compound & symmetry & case & experiment & method & result \\
\hline
GaNi3 & - & (111)-oriented film, ~8 Å thick & - & DFT-PBEsol & length of lattice vector a 4.991 angstrom; average distance from each atom to its closest neighbor 2.453 angstrom; height difference Δz between the highest and lowest atoms 6.294 angstrom \\
monoclinic GaInN2 & #8 & - & - & DFT-PBE & length of lattice vector a 12.59 angstrom; lattice parameter b 3.386 angstrom; cell length c 8.048 angstrom; density ρ 6.391 g/cm³; average distance from each atom to its closest neighbor 2.019 angstrom; conventional unit-cell parameter β 104.9 deg \\
monoclinic Zr2Hf2C3N & #12 & Nb on the Zr site, ε_biaxial = +0.8%, strain plane (10-10) in the ordered-cell basis, Nb doping level 25% & - & DFT-PBE & length of lattice vector a 5.630 angstrom; lattice parameter b 3.320 angstrom; cell length c 10.97 angstrom; mean dopant–neighbour distance over the 6 closest atoms 2.291 angstrom; relative change in volume per atom -0.892 % \\
orthorhombic In2Sc3N5 & #71 & Sn on the Sc site (site 1 of 2), substitution level 1/9 & - & DFT (LDA) & length of lattice vector a 3.198 angstrom; lattice parameter b 4.532 angstrom; cell length c 15.96 angstrom; mean dopant–neighbour distance over the 6 closest atoms 2.222 angstrom; relative change in volume per atom 0.695 % \\
NaLiNb2Br12 & Pc & - & - & PBE+D3(BJ) & length of lattice vector a 6.552 angstrom; lattice parameter b 7.103 angstrom; cell length c 19.75 angstrom; density ρ 4.244 g/cm³; average distance from each atom to its closest neighbor 2.551 angstrom; conventional unit-cell parameter β 90.88 deg \\
spinel Ti2CuS4 & - & - & a = 9.99 Å (spinel) & DFT-PBEsol & length of lattice vector a 9.874 angstrom \\
rhombohedral Ga2In3P2As3 & #160 & Te on the As site (site 3 of 3), dopant: Te, 16.7% & - & DFT-PBEsol & length of lattice vector a 4.145 angstrom; cell length c 51.89 angstrom; mean dopant–neighbour distance over the 4 closest atoms 2.846 angstrom; relative change in volume per atom 3.392 % \\
monoclinic Zr2Hf3N5 & #12 & Sc on the Zr site, substitution level 1/6 & - & DFT-PBE & length of lattice vector a 5.574 angstrom; lattice parameter b 3.219 angstrom; cell length c 13.29 angstrom; mean dopant–neighbour distance over the 6 closest atoms 2.274 angstrom; relative change in volume per atom -0.388 % \\
rhombohedral manganous sulfide & #166 & - & - & DFT-PBEsol & length of lattice vector a 3.579 angstrom; cell length c 8.655 angstrom \\
monoclinic GaInAlPSb2 & #4 & - & - & DFT (r2SCAN) & length of lattice vector a 6.071 angstrom; lattice parameter b 6.062 angstrom; cell length c 9.546 angstrom \\
tetragonal Sc2CdS4 & #82 & Pb on the Sc site (site 2 of 2), substitution level 1/10 & - & DFT-PBE & length of lattice vector a 5.826 angstrom; cell length c 11.52 angstrom; mean dopant–neighbour distance over the 4 closest atoms 2.702 angstrom; relative change in volume per atom 1.464 % \\
tetragonal NbZrO4 & #115 & Y on the Zr site, substitution level 1/4 & - & DFT (r2SCAN) & length of lattice vector a 3.581 angstrom; cell length c 5.196 angstrom; mean dopant–neighbour distance over the 4 closest atoms 2.243 angstrom; relative change in volume per atom 1.675 % \\